First-principles data

*CH₃OH → *CH₃O + *H on the Al/Rh-terminated RhAl(110) facet / optB88-vdW//rev-vdW-DF2 (remark: not checked against measurements) / ΔE of reaction with adsorbates at infinite separation -0.70 eV
charge-compensated Y/Sc co-doped polar orthorhombic Hf₀.₅Zr₀.₅O₂ (Pca2_1) with Y on 3.12% and Sc on 3.12% of cation sites and vacancies on 1.56% of O sites, zero stress, one Hf₁₅Zr₁₅YScO₆₃ SQS supercell, coherent switching, oxygen moving across the cation planes, Pbcm pathway / r2SCAN (remark: not checked against measurements) / activation barrier for ferroelectric switching 160.0 meV per formula unit / energy of the switched state relative to the initial state, with the dopant sites unchanged 3.6 meV per formula unit / P_sp (half the switching charge along c) 67.7 μC cm⁻²
a free-standing (101) film of 8 cation layers cut from polar orthorhombic (Pca21) ZrO2, polar axis c, with 2 × (OH⁻ added on the positive face and H⁺ added on the negative face) per 37 Å² cell / r2SCAN+rVV10 (remark: not checked against measurements; it may have no barrier to the lower form; only metastable) / mean cation–O bond length for 2-coordinate O on the negatively polarized surface 2.10 Å / avg. O Bader charge (bound to 2 cations, negative polar face) -1.35 e / mean cation–O bond length for 3-coordinate O on the negatively polarized surface 2.14 Å / avg. O Bader charge (bound to 3 cations, negative polar face) -1.31 e / ⟨d(M–OH)⟩ for μ_2-OH on the P− face 2.23 Å / mean Bader charge on OH bonded to 2 cations at the negative polar face -0.72 e
amorphous indium gallium zinc oxide with an atomic ratio of In:Ga:Zn = 1:3:6, In atom (bonded to 5 O at 2.05 to 2.19 Å), melt-quench model no. 1, without defects / r2SCAN (remark: such values missed their lab check, which had only other elements; a learned potential made the glass) / ¹¹⁵In nuclear quadrupole coupling constant (C_Q) -197 MHz / η_Q 0.80
amorphous SiO2 with 4.1 OH per nm², etch step (*O)Si(OH)3 + H2O(g) → *OH + Si(OH)4(g) (H2O breaking the last Si-O back bond; once the site has reacted with 2 H2O), at the Si that starts bonded to O at 1.61, O at 1.61, O at 1.63 and O at 1.65 Å, whose 1.63 Å bond breaks, 1.45 nm² cell / rev-vdW-DF2//r2SCAN+rVV10 (remark: r2SCAN+rVV10 missed its lab check on barriers; one patch of a glass that a learned potential made; one site of one small amorphous model; the surface is metastable, as it has a lower form) / ΔE‡ relative to the adsorbed reactants 1.56 eV / E_TS (relative to separated reactants) 0.87 eV / reverse barrier height measured from the adsorbed product state 1.34 eV
amorphous InGaZnO₄ quenched at 270 K/ps, O atom (bonded to 2 In and 1 Ga; 3.77 Å from the defect) at interstitial H (charge +1; as a hydroxyl; nearest metals Ga at 2.4 Å, In at 2.6 Å, In at 2.8 Å, Zn at 2.9 Å and Ga at 3.1 Å) / r2SCAN (remark: such values missed their lab check; a learned potential made the glass) / ¹⁷O quadrupole coupling C_Q (eQV_zz/h) 4.40 MHz / η_Q 0.44
gas-phase ion-pair formation e⁻ + Si(NMe2)(OMe)2 → Si(NMe2)(OMe)⁺ + OCH3⁻ + e⁻ / PBE0-D3(BJ)//ωB97X-D3(BJ) (remark: not checked against measurements) / thermochemical onset at 0 K 9.23 eV
amorphous In-Ga-Zn oxide (In:Ga:Zn = 5:1:6), In atom (bonded to 6 O; 3.32 Å from the defect) at interstitial H (charge -1; as H on metal; nearest metals In at 1.8 Å, Zn at 2.2 Å, Zn at 2.5 Å, Zn at 3.2 Å and In at 3.3 Å) / r2SCAN (remark: not checked against measurements; a learned potential made the glass; usually not the lowest form at this charge; without the cell's charged background, about 0.2 eV higher per unit of positive charge; with the core hole its sign may differ) / initial-state ΔBE(In 1s) vs. the In mean in the defect-free film -0.03 eV / initial-state In 1s core-level shift (CLS) from the same atom's binding energy in the pristine structure 0.16 eV
gas-phase reaction SnMe3(dmae) → SnMe3 + dmae, dmae: 2-dimethylaminoethoxo / a collision-limit estimate on CCSD(T)//PBE0-D3(BJ) (remark: not checked against measurements) / upper-bound log10 k(p→∞) at 200 °C, with k in s⁻¹ -20.3 / upper-bound log10 k(p→∞) at 300 °C, with k in s⁻¹ -13.2 / upper-bound log10 k(p→∞) at 400 °C, with k in s⁻¹ -8.3
gas-phase reaction Si3H8 → Si(SiH3)2 + H2 / r2SCAN-D4//PBE0-D3(BJ) / reaction enthalpy at 298 K 237.7 kJ/mol
orthorhombic ZrNbP [Pnma], DFT-r2SCAN optimised structure, b_0 < a_0 < c_0 / LAK / product of bulk resistivity and electron mean free path for current along a, with constant mean free path 18.2 ×10⁻¹⁶ Ω m² / product of bulk resistivity and electron mean free path for current along b, with constant mean free path 24.0 ×10⁻¹⁶ Ω m² / product of bulk resistivity and electron mean free path for current along c, with constant mean free path 19.1 ×10⁻¹⁶ Ω m² / ratio λ/⟨σ⟩ of mean free path to direction-averaged conductivity (constant λ) 20.2 ×10⁻¹⁶ Ω m²
gas-phase reaction MgCp(SMe) → MgCp + SMe / PBE0-D3(BJ) / initial-state Mg-S bond length for the ligand that is lost 2.292 Å / Wiberg-Mayer bond order to the leaving group (total) 0.54 / reciprocal of the compliance constant of the bond that breaks 159 N/m / net charge on the dissociating ligand in the undissociated reactant from Bader analysis -0.81 e / electronic dissociation energy to frozen fragments 319 kJ/mol